Computed values

NbRhCuIn [F-43m], (110) surface, 4.4 Å film by HSE06 => theoretical band gap Eg 0.00 eV
Fe3Ir8, (100)-oriented slab, thickness ≈ 8 Å, indexed as {510} in the underlying cubic cell by PBEsol => density of states within about 0.2 eV of the Fermi energy 1.310 states/eV per atom, spin polarisation of the electronic states near the Fermi level -1.48 %, highest spin moment of any atom 2.763 μB